DFT results

compound, system, theory, remark, result
gas-phase reaction SiH2Br2 + HF → SiH2FBr + HBr, -, PBE0-D3(BJ), -, reaction enthalpy at 298 K -36.0 kJ/mol; reaction entropy at 298 K and 1 bar 7 J/(mol K)
the gas-phase reaction MoCl5 + Si(NH2)4 → Mo(NHSi(NH2)3)Cl4 + HCl, second reactant: a molecular model of an amino group; surface modeled: silicon nitride, ωB97M-V//ωB97X-D3(BJ) (ωB97X-V for some structures), "not checked against measurements; the new group bends back onto the metal, which a surface may not allow", reaction enthalpy at 298 K -76.5 kJ/mol; Gibbs energy of reaction at 100 °C and 1 bar -63.9 kJ/mol; Gibbs energy of reaction at 200 °C and 1 bar -60.0 kJ/mol; Gibbs energy of reaction at 300 °C and 1 bar -56.0 kJ/mol; Gibbs energy of reaction at 400 °C and 1 bar -52.0 kJ/mol
the gas-phase reaction NbH3Cp2 → NbH2(cyclo[CCHCHCHCH])Cp + H2, -, ωB97M-V//PBE0-D3(BJ), not checked against measurements, reaction enthalpy at 298 K 264.7 kJ/mol
the gas-phase silylation WF6 + SiH2Cl2 → W(SiHCl2)F5 + HF, -, CCSD(T)//ωB97X-D3(BJ), not checked against measurements, reaction enthalpy at 298 K 154.5 kJ/mol
gas-phase reaction SnMe3(iPr) → SnHMe3 + propene, -, CCSD(T)//PBE0-D3(BJ), not checked against measurements, reaction enthalpy at 298 K 94.1 kJ/mol
the gas-phase reaction IrH(PF3)4 → Ir(PF3)4 + H, -, r2SCAN-D4//PBE0-D3(BJ), not checked against measurements, reaction enthalpy at 298 K 337.4 kJ/mol
the gas-phase reaction Zr(CH3O)(MeCp)2(CH3) → Zr(CH3O)(MeCp)2 + CH3, -, ωB97M-V//PBE0-D3(BJ), not checked against measurements, reaction enthalpy at 298 K 250.7 kJ/mol
gas-phase reaction Ru(Me-amd)2(CO)2 + H2 → RuH(Me-amd)(CO)2 + HMe-amd, "Me-amd: N,N'-dimethylacetamidinato", ωB97M-V//PBE0-D3(BJ), not checked against measurements, reaction enthalpy at 298 K 50.8 kJ/mol; Gibbs energy of reaction at 298 K and 1 bar 29 kJ/mol; Gibbs energy of reaction at 500 K and 1 bar 11 kJ/mol; Gibbs energy of reaction at 700 K and 1 bar -6 kJ/mol
silylation channel of the gas-phase NbCl₅ + Si₂H₆ reaction leading to Nb(SiH₃)Cl₄ + SiH₃Cl, -, r2SCAN-D4//ωB97X-D3(BJ), not checked against measurements, reaction enthalpy at 298 K 21.1 kJ/mol
addition reaction OsO₄ + SiH₄ → OsH(O)₃(SiH₃O) in the gas phase, -, PBE0-D3(BJ)//ωB97X-D3(BJ), "not checked against measurements; a species has a lower, rearranged form", reaction enthalpy at 298 K -9.6 kJ/mol
gas-phase reaction Y(OEt)3 + NH3 → Y(NH2)(OEt)2 + EtOH, -, CCSD(T)//PBE0-D3(BJ), not checked against measurements, reaction enthalpy at 298 K 80.6 kJ/mol
the gas-phase protolysis Pt(MeCp)(CH3)3 + N2H4 → Pt(NH2NH)(CH3)3 + MeCpH, MeCpH: 1-methylcyclopentadiene, PW6B95-D3(BJ)//ωB97X-D3(BJ), the same calculation in ωB97M-V missed its lab check on transition metals' reaction enthalpies, reaction enthalpy at 298 K 141.0 kJ/mol
gas-phase reaction HfCp2Cl2 + SiH3NHSiH3 → Hf(N(SiH3)2)Cp2Cl + HCl, second reactant: a molecular model of an imide bridge; surface modeled: silicon nitride, ωB97M-V//ωB97X-D3(BJ), not checked against measurements, reaction enthalpy at 298 K 79.5 kJ/mol; Gibbs energy of reaction at 100 °C and 1 bar 98.0 kJ/mol; Gibbs energy of reaction at 200 °C and 1 bar 102.7 kJ/mol; Gibbs energy of reaction at 300 °C and 1 bar 107.2 kJ/mol; Gibbs energy of reaction at 400 °C and 1 bar 111.6 kJ/mol
gas-phase protolysis Ru(dmpd)2 + HCOOH → Ru(HCOO)(dmpd) + Hdmpd, "Hdmpd: 2,4-dimethyl-1,3-pentadiene, dmpd: 2,4-dimethylpentadienyl", PW6B95-D3(BJ)//ωB97X-D3(BJ), the same calculation in ωB97M-V missed its lab check on transition metals' reaction enthalpies, reaction enthalpy at 298 K 74.4 kJ/mol
gas-phase reaction MoOF4 + Si(OCH3)(OSiH3)3 → MoO(CH3O)F3 + SiF(OSiH3)3, second reactant: a molecular model of a methoxy group; surface modeled: silica, r2SCAN-D4//ωB97X-D3(BJ), not checked against measurements, reaction enthalpy at 298 K -42.2 kJ/mol
gas-phase reaction Al(CH3CH(CH2)CH3)2(acac) → AlH(CH3CH(CH2)CH3)(acac) + CH3C(CH2)CH3, acac: acetylacetonate, r2SCAN-D4//PBE0-D3(BJ), the same calculation in ωB97M-V missed its lab check, reaction enthalpy at 298 K 106.6 kJ/mol
Ru(dmbd)(CO)₂(g) + NH₃(g) → RuH(dmbd)(NH₂)(CO)₂(g) (oxidative addition), "dmbd: 2,3-dimethylbutadiene", ωB97M-V//ωB97X-D3(BJ) (ωB97X-V for some structures), "this method missed its lab check on transition metals' reaction enthalpies; a species has a lower, rearranged form", reaction enthalpy at 298 K 35.1 kJ/mol; Gibbs energy of reaction at 100 °C and 1 bar 90.1 kJ/mol; Gibbs energy of reaction at 200 °C and 1 bar 104.7 kJ/mol; Gibbs energy of reaction at 300 °C and 1 bar 119.1 kJ/mol; Gibbs energy of reaction at 400 °C and 1 bar 133.2 kJ/mol
exchange reaction Ga(CH₃)₃(g) + BCl₃(g) → Ga(CH₃)₂Cl(g) + BCl₂CH₃(g), -, PBE0-D3(BJ)//ωB97X-D3(BJ), not checked against measurements, reaction enthalpy at 298 K -92.1 kJ/mol
the gas-phase ligand exchange Al(CH3)2Cl + BH3 → AlH(CH3)2 + BH2Cl, -, r2SCAN-D4//ωB97X-D3(BJ), not checked against measurements, reaction enthalpy at 298 K 73.1 kJ/mol
vapor-phase conversion of MoCl₅ and CH₃ into MoCl₄ and CH₃Cl by an abstraction mechanism, -, ωB97M-V//ωB97X-D3(BJ), this method missed its lab check on transition metals' reaction enthalpies, reaction enthalpy at 298 K -196.1 kJ/mol; Gibbs energy of reaction at 100 °C and 1 bar -196.8 kJ/mol; Gibbs energy of reaction at 200 °C and 1 bar -196.2 kJ/mol; Gibbs energy of reaction at 300 °C and 1 bar -195.2 kJ/mol; Gibbs energy of reaction at 400 °C and 1 bar -193.9 kJ/mol
gas-phase reaction CoCp(CO) + cyclo[NHSiH2NHSiH2] → CoH(cyclo[NSiH2NHSiH2])Cp(CO), second reactant: a molecular model of a silazane ring of two Si; surface modeled: silicon nitride, PBE0-D3(BJ)//ωB97X-D3(BJ), not checked against measurements; a structure keeps a stray imaginary mode, reaction enthalpy at 298 K 47.9 kJ/mol
gas-phase reaction CHCCHCO → CHCCH + CO, -, rev-vdW-DF2//PBE0-D3(BJ), not checked against measurements, reaction enthalpy at 298 K 243.2 kJ/mol
gas-phase reaction B(OMe)3 + H2S → B(OMe)2(SH) + MeOH, -, PBE0-D3(BJ), not checked against measurements, reaction enthalpy at 298 K 61.1 kJ/mol; reaction entropy at 298 K and 1 bar 19 J/(mol K)
gas-phase reaction SiCl(CH₃)₃ + SiH₃N(CH₃)₂ → Si(CH₃)₃(N(CH₃)₂) + SiH₃Cl, -, CCSD(T)//ωB97X-D3(BJ), not checked against measurements, reaction enthalpy at 298 K 13.8 kJ/mol